DFT results

| Formula | System | Theory | Remark | E − E_v of Si for the vertical +2 → +1 transition [eV] | Ionic relaxation energy in charge state +1 after a vertical transition from charge state +2 [eV] | Mass-weighted displacement ΔQ between charge states +2 and +1 [amu^½ Å] |
|---|---|---|---|---|---|---|
| interstitial Si near the interface of SiO2 on Si(001) (model 3) | depth 2.3 Å in amorphous SiO2 measured from interface 1, bonds to 2 O and 2 Si in the +2 charge state and to 3 Si in the -2 state | HSE06 | one site in one model; a metastable level; includes a wider rearrangement of the stack; the defect moves or rebonds away from this site; its depth differs with its charge; this method missed its lab check; includes rebonding | 0.84 | 0.71 | 4.9 |